With r2SCAN+rVV10, we obtain for Sr2ZnP2 [Cmc2_1, #36] (for T = 300 K) a frequency below which heat is carried (50%) of 50 cm-1 and a frequency below which heat is carried (90%) of 153 cm-1.
Calculations on scheelite-type EuMoO4 (for T = 300 K) with DFT-r2SCAN yield a frequency below which heat is carried (50%) of 56 cm-1 and a frequency below which heat is carried (90%) of 221 cm-1.